[DFT (r2SCAN)] Σ49 (853)[-111] symmetric tilt grain boundary in fcc Al (remark: this method missed its lab check): grain-boundary energy γGB = 0.674 J/m2, ΔV/A = 0.42 Å
[DFT (r2SCAN)] the Σ75 (7-51)[11-2] symmetric tilt grain boundary in bcc W (remark: this method missed its lab check): grain-boundary energy γGB = 2.74 J/m2, ΔV/A = 0.26 Å